{"formula": "Ir(acac)(CO)2 adsorbed on Ir(111) precovered with 2.5 acac per nm²", "case": "1.61 nm² cell, acac: acetylacetonate", "xc": "r2SCAN+rVV10//rev-vdW-DF2", "remark": "the same calculation in rev-vdW-DF2 missed its lab check on clean surfaces", "binding energy to the surface (negative if bound) [eV]": -2.08, "adsorption energy difference from the bare surface (positive if weaker) [eV]": 1.49}